First-principles data

compound & space group & theory & result \\
\hline
MoZn3 & P6_3/mmc & r2SCAN & ⟨q_Bader⟩(Mo) 0.23 e; ⟨q_Bader⟩(Zn) -0.08 e \\
ZrMnCoSi2 & I-4m2 & r2SCAN & ⟨q_Bader⟩(Zr) 1.62 e; ⟨q_Bader⟩(Mn) 0.35 e; ⟨q_Bader⟩(Co) -0.38 e; ⟨q_Bader⟩(Si) -0.79 e \\
Ba6InIr2 & Immm & r2SCAN & ⟨q_Bader⟩(Ba) 0.89 e; ⟨q_Bader⟩(Ir) -1.68 e; ⟨q_Bader⟩(In) -1.78 e \\
HfIn5Pd & P4/mmm & r2SCAN & ⟨q_Bader⟩(Hf) 1.15 e; ⟨q_Bader⟩(Pd) -0.80 e; ⟨q_Bader⟩(In) -0.07 e \\
P3SeTe3Y8 & R-3m & r²SCAN+rVV10 & ⟨q_Bader⟩(Y) 1.59 e; ⟨q_Bader⟩(P) -2.21 e; ⟨q_Bader⟩(Te) -1.51 e; ⟨q_Bader⟩(Se) -1.57 e \\
CuPt2Rh & I4/mmm & r2SCAN & ⟨q_Bader⟩(Rh) 0.17 e; ⟨q_Bader⟩(Pt) -0.28 e; ⟨q_Bader⟩(Cu) 0.40 e \\
Co2HfNb4Se12 & C2/m & r²SCAN+rVV10 & ⟨q_Bader⟩(Co) 0.26 e; ⟨q_Bader⟩(Hf) 1.49 e; ⟨q_Bader⟩(Nb) 1.56 e; ⟨q_Bader⟩(Se) -0.69 e \\
Al4MgRh & Pmma & r2SCAN & ⟨q_Bader⟩(Mg) 1.55 e; ⟨q_Bader⟩(Rh) -4.82 e; ⟨q_Bader⟩(Al) 0.82 e \\
InTi & Pnma & r2SCAN & ⟨q_Bader⟩(Ti) 0.87 e; ⟨q_Bader⟩(In) -0.87 e \\
C10H10Cl4N4Zn & C2/c & r²SCAN+rVV10 & ⟨q_Bader⟩(Zn) 1.21 e; ⟨q_Bader⟩(C) 0.34 e; ⟨q_Bader⟩(N) -1.31 e; ⟨q_Bader⟩(H) 0.24 e; ⟨q_Bader⟩(Cl) -0.46 e \\
Cl6InTl3 & P4_2/m & r²SCAN+rVV10 & ⟨q_Bader⟩(Tl) 0.77 e; ⟨q_Bader⟩(In) 1.74 e; ⟨q_Bader⟩(Cl) -0.68 e \\
nadorite (ClO2PbSb) & - & r2SCAN & ⟨q_Bader⟩(Pb) 1.41 e; ⟨q_Bader⟩(Sb) 1.92 e; ⟨q_Bader⟩(O) -1.29 e; ⟨q_Bader⟩(Cl) -0.76 e \\
Na2O2STi & C2/c & r2SCAN & ⟨q_Bader⟩(Na) 0.87 e; ⟨q_Bader⟩(Ti) 2.17 e; ⟨q_Bader⟩(O) -1.28 e; ⟨q_Bader⟩(S) -1.36 e \\
Sc3YZn4 & P4/mmm & r2SCAN & ⟨q_Bader⟩(Y) 1.48 e; ⟨q_Bader⟩(Sc) 1.44 e; ⟨q_Bader⟩(Zn) -1.45 e \\
Ba2PtAu6Zn & C2/m & r2SCAN & ⟨q_Bader⟩(Ba) 1.43 e; ⟨q_Bader⟩(Pt) -0.49 e; ⟨q_Bader⟩(Au) -0.48 e; ⟨q_Bader⟩(Zn) 0.49 e \\
Ce4PaS10 & I4/m & r2SCAN & ⟨q_Bader⟩(Ce) 1.98 e; ⟨q_Bader⟩(Pa) 2.38 e; ⟨q_Bader⟩(S) -1.03 e \\
TiAgAuZn & F-43m & r2SCAN & ⟨q_Bader⟩(Ti) 1.49 e; ⟨q_Bader⟩(Ag) -0.52 e; ⟨q_Bader⟩(Au) -1.27 e; ⟨q_Bader⟩(Zn) 0.30 e \\
In2Ir2Sr3 & Pbcm & r2SCAN & ⟨q_Bader⟩(Sr) 1.30 e; ⟨q_Bader⟩(Ir) -1.65 e; ⟨q_Bader⟩(In) -0.30 e \\
CuLaO8W2 & P-1 & r2SCAN & ⟨q_Bader⟩(La) 2.30 e; ⟨q_Bader⟩(Cu) 0.82 e; ⟨q_Bader⟩(W) 3.05 e; ⟨q_Bader⟩(O) -1.15 e \\
O4Pd2Sr & I4_1/a & r2SCAN & ⟨q_Bader⟩(Sr) 1.65 e; ⟨q_Bader⟩(Pd) 1.13 e; ⟨q_Bader⟩(O) -0.98 e \\
FeW3(PO4)6 & P1 & r²SCAN+U & ⟨q_Bader⟩(Fe) 2.12 e; ⟨q_Bader⟩(W) 3.06 e; ⟨q_Bader⟩(P) 3.92 e; ⟨q_Bader⟩(O) -1.45 e \\
MgZn & Cmcm & r2SCAN & ⟨q_Bader⟩(Mg) 1.49 e; ⟨q_Bader⟩(Zn) -1.49 e \\
ClIn5S5 & P2_1/m & r2SCAN & ⟨q_Bader⟩(In) 1.13 e; ⟨q_Bader⟩(S) -0.99 e; ⟨q_Bader⟩(Cl) -0.71 e \\
GaLa12Si5 & Immm & r2SCAN & ⟨q_Bader⟩(La) 0.85 e; ⟨q_Bader⟩(Ga) -2.01 e; ⟨q_Bader⟩(Si) -1.64 e \\
Ba3Ca5 & Cmmm & r2SCAN & ⟨q_Bader⟩(Ba) 0.56 e; ⟨q_Bader⟩(Ca) -0.33 e \\
Li4O6PtTi & C2 & r2SCAN & ⟨q_Bader⟩(Li) 0.90 e; ⟨q_Bader⟩(Pt) 1.49 e; ⟨q_Bader⟩(Ti) 2.32 e; ⟨q_Bader⟩(O) -1.24 e \\
HfZn8 & I4/mmm & r2SCAN & ⟨q_Bader⟩(Hf) 1.30 e; ⟨q_Bader⟩(Zn) -0.16 e \\
C14H12BrNO2 & Pc & r²SCAN+rVV10 & ⟨q_Bader⟩(C) 0.17 e; ⟨q_Bader⟩(H) 0.12 e; ⟨q_Bader⟩(O) -1.19 e; ⟨q_Bader⟩(N) -1.34 e; ⟨q_Bader⟩(Br) -0.08 e \\
Rh6SiY2 & Fm-3m & r2SCAN & ⟨q_Bader⟩(Y) 1.75 e; ⟨q_Bader⟩(Rh) -0.82 e; ⟨q_Bader⟩(Si) 1.41 e \\
AgBiGeTe3 & P2_1/m & r²SCAN+rVV10 & ⟨q_Bader⟩(Ag) 0.11 e; ⟨q_Bader⟩(Bi) 0.76 e; ⟨q_Bader⟩(Ge) 0.42 e; ⟨q_Bader⟩(Te) -0.43 e \\
BaCa2Ge4 & Immm & r2SCAN & ⟨q_Bader⟩(Ba) 1.21 e; ⟨q_Bader⟩(Ca) 1.36 e; ⟨q_Bader⟩(Ge) -0.98 e \\
NbPTi & Pnma & r2SCAN & ⟨q_Bader⟩(Ti) 1.10 e; ⟨q_Bader⟩(Nb) 0.76 e; ⟨q_Bader⟩(P) -1.86 e \\